Formula & System & Method & Remark & Result \\
\hline
HfI4 adsorbed on bare TiN(100) & coverage 0.86 per nm², intact & vdW-DF2 & the same calculation in r2SCAN+rVV10 missed its lab check & adsorption energy, negative when adsorption is favourable -2.56 eV \\
SiH₄ adsorbed on Si-terminated IrSi(011) (axes b < a < c) & - & RPBE//rev-vdW-DF2 & the same calculation in rev-vdW-DF2 missed its lab check; some starts fell apart, so it may be short-lived & surface binding energy of the adsorbate, E_b (negative if bound) 0.14 eV \\
HCl on the (111) surface of rhodium precovered with 6.0 nitrogen atoms per nm² & in-plane cell area 1.01 nm² & r2SCAN+rVV10//rev-vdW-DF2 & the same calculation in rev-vdW-DF2 missed its lab check on clean surfaces; the layer has a lower arrangement that the search missed; the slab's lower magnetic state isn't used & surface binding energy of the adsorbate, E_b (negative if bound) -0.67 eV; coverage-induced change in adsorption energy from the clean surface (positive if weaker) -0.23 eV \\
Si(OEt)4 adsorbed on amorphous Al2O3 with 7.2 OH per nm² & coverage 0.45 per nm², intact & rev-vdW-DF2//r2SCAN+rVV10 & not checked against measurements; one small patch, and a learned potential made the glass; the surface is metastable, as it has a lower form & adsorption energy, negative when adsorption is favourable -1.35 eV \\
adsorbed C₂H₆ on a fluorinated monoclinic HfO₂ (-111) surface carrying 18.3 F atoms per nm² & intact molecule, surface coverage 0.76 nm^-2 & ωB97M-V//r2SCAN+rVV10 & not checked against measurements; the surface is metastable, as it has a lower form & adsorption energy, negative when adsorption is favourable -0.29 eV \\
Pt(MeCp)Me3 adsorbed on β-Si3N4(0001) with 6.0 OH and 6.0 NH per nm² & coverage 0.67 per nm², intact & ωB97M-V//r2SCAN+rVV10 & not checked against measurements; the surface is metastable, as it has a lower form & adsorption energy, negative when adsorption is favourable -0.71 eV \\
adsorbed N atom on amorphous InGaZnO₄ (6.9 OH/nm²) & θ = 0.86 nm⁻² & RPBE-D3//r2SCAN+rVV10 & not checked against measurements; one small patch, and a learned potential made the glass; the surface is metastable, as it has a lower form; a bond of the surface opens & adsorption energy, negative when adsorption is favourable -2.05 eV; E_ad referenced to 0.5 N₂ 3.00 eV \\
benzotriazole adsorbed on bare NiAl(110) & coverage 1.08 per nm², intact & rev-vdW-DF2 & the same calculation in r2SCAN+rVV10 missed its lab check & adsorption energy, negative when adsorption is favourable -1.03 eV \\
H₂S on clean Ge(100)-p(2×2) with buckled dimers & intact molecule, surface coverage 0.78 nm^-2 & RPBE-D3//r2SCAN+rVV10 & the same calculation in r2SCAN+rVV10 missed its lab check & adsorption energy, negative when adsorption is favourable -0.60 eV \\
PF₃ surface species on a RuAl(100) slab with aluminum termination & - & optB88-vdW//rev-vdW-DF2 & the same calculation in rev-vdW-DF2 missed its lab check; an adsorbate has partly split; some starts fell apart, so it may be short-lived & surface binding energy of the adsorbate, E_b (negative if bound) -1.93 eV; formation energy relative to HF(g), PH₃(g) and H₂(g) -3.47 eV \\
Al(CH₃CH(CH₂)CH₃)Br₂ adsorbate on a γ-TiAl(110) slab with a terminating Al layer & - & optB88-vdW//rev-vdW-DF2 & the same calculation in rev-vdW-DF2 missed its lab check & surface binding energy of the adsorbate, E_b (negative if bound) -1.99 eV; formation energy relative to Al(s), HBr(g), CH₄(g) and H₂(g) -1.84 eV \\
Pt(MeCp)Me3 adsorbed on bare InP(110) & intact molecule, surface coverage 0.68 nm^-2 & rev-vdW-DF2//r2SCAN+rVV10 & the same calculation in r2SCAN+rVV10 missed its lab check; partly dissociated, with a bond stretched by over 18% & adsorption energy, negative when adsorption is favourable -1.01 eV \\